With HSE06 on r2SCAN geometries, we obtain for an O atom (bonded to 1 In and 3 Zn; 2.86 Å from the defect) at an O vacancy holding one H (charge +1; as H on metal; the missing O was bonded to 2 In and 2 Zn; nearest metals Zn at 2.0 Å, Zn at 2.0 Å, In at 2.1 Å, Zn at 3.2 Å and Ga at 3.3 Å) in a-InGaZnO₄ (cooling rate 270 K/ps) (remark: such values missed their lab check; a learned potential made the glass; includes a lasting rearrangement of the glass) a ¹⁷O quadrupolar coupling constant C_Q of -3.96 MHz. With transition-state theory on optB88-vdW//r2SCAN+rVV10, we obtain for the reaction [C3H8N]* + HfCp(NMe2)3 → NMe2* + [C3H8N]Hf(C5H5)(NMe2)2* (HfCp(NMe2)3 = (cyclopentadienyl)tris(dimethylamido)hafnium) at a full inhibitor layer of trimethylamine (bound by NMe3 → C3H8N* + ½ H2; 3.4 per nm²), less one molecule per cell, on W(110) (clean surface) (1.48 nm² cell, gas at 10 Pa) (remark: not checked against measurements; with estimated vibrations) a log10 k_fwd (k_fwd in s⁻¹, adsorbed reactant) at 250 °C of -17.8. With B2GP-PLYP-D3(BJ)//ωB97X-D3(BJ), we obtain for gas-phase GeH₂(OH)₂ fragmentation yielding GeH₂(OH) and OH (remark: not checked against measurements) a BDE at 0 K of 4.47 eV. Calculations on the reaction GaCl3 → GaCl2* + Cl* at a full inhibitor layer of butanethiol (bound by BuSH → C4H9S* + ½ H2; 5.9 per nm²) on Mo(110) (clean surface) (1.54 nm² cell, gas at 10 Pa) with transition-state theory on rev-vdW-DF2//r2SCAN+rVV10 (remark: not checked against measurements; from a constrained structure, not a true saddle; other bonds change too; the inhibitors move aside, over an unknown barrier; the top may be a constrained point on the way into the layer; with estimated vibrations) yield a log10 of the net rate per site in s⁻¹ at 150 °C, ignoring competing reactions of -17.4, a log10 of the net rate per site in s⁻¹ at 250 °C, ignoring competing reactions of -14.1 and a log10 of the net rate per site in s⁻¹ at 350 °C, ignoring competing reactions of -11.9. With r²SCAN, we obtain for w-GaN ((0001) film at -1% biaxial strain, uniform polarization reversal through the layered hexagonal structure) (remark: not checked against measurements) an energy barrier to polarisation reversal, ΔEb of 628.0 meV per formula unit. With PBEsol ΔSCF on HSE06 geometries, we obtain for a Ga atom (bonded to 4 As at 2.49 Å; 2.2 Å into the In0.5Ga0.5As from the interface) in a stack of epitaxial In₀.₅Al₀.₅As on In₀.₅Ga₀.₅As(001) with no misfit strain relaxation (remark: atoms' shifts narrowly missed their lab check; one small model of the interface; the alloy is an ordered stand-in) a core-level shift (CLS) of Ga 2p from its mean binding energy at interior sites of the In₀.₅Ga₀.₅As of 0.02 eV, a gallium 2p binding energy shift excluding final-state effects, measured from the average line inside the In₀.₅Ga₀.₅As of 0.00 eV and a ΔBE(Ga 2p) from final-state screening (vs. In₀.₅Ga₀.₅As interior average) of 0.02 eV. Calculations on CH₂C(CH₂)O* dissociation to CH₂C(CH)O* + H* at the (111) surface of platinum with rev-vdW-DF2 (remark: not checked against measurements) yield a reaction energy with each species adsorbed separately of 0.32 eV. Calculations on gaseous PBr (name: phosphorus monobromide) with binary-encounter-Bethe (BEB) theory on Hartree-Fock orbitals with an ωB97M-V threshold (remark: not checked against measurements) yield a Maxwellian electron-impact ionization rate coefficient at Te = 2 eV of 3.9e-16 m³/s, a Maxwellian electron-impact ionization rate coefficient at Te = 3 eV of 2.7e-15 m³/s, a Maxwellian electron-impact ionization rate coefficient at Te = 5 eV of 1.5e-14 m³/s and a Maxwellian electron-impact ionization rate coefficient at Te = 10 eV of 6.7e-14 m³/s. Calculations on CH₃N(CH₂)CHC(CH₂)O* on the Ni-terminated δ-Ni₂Si(100) surface (axes b < a < c) with r2SCAN+rVV10//rev-vdW-DF2 (remark: the same calculation in rev-vdW-DF2 missed its lab check) yield a reaction energy of formation from gaseous CH₄, H₂O, NH₃ and H₂ of 5.41 eV. With r2SCAN+rVV10, we obtain for pseudomorphic W on monolayer WSe2 (remark: this method missed its lab check on wetting) a differential formation energy per atom of monolayer 3 (reference: unstrained bulk metal) of 1.61 eV. With PBEsol ΔSCF on r2SCAN geometries, we obtain for a B interstitial defect in low quartz (silica) (charge +3, atom: B with 4 O at 1.50 to 1.51 Å, part of the defect) (remark: such values missed their lab check, which had only other elements) a B 1s binding energy minus that of boron substituting for silicon in charge state -1 of 6.91 eV. Calculations on an N atom (in NH2; bonded to 2 H, and to Si of the surface; one of 2 alike) of reacted N2H4 (split into 2 × NH2 (on Si)) on bare Si(100) in the p(2×2) buckled-dimer reconstruction (coverage 0.85 per nm²) with HSE06 ΔSCF on r2SCAN+rVV10 geometries (remark: other products may be lower) yield a N 1s core-electron binding energy (CEBE) from the adsorbate-free substrate's vacuum level on a scale anchored to one measured line of 403.21 eV.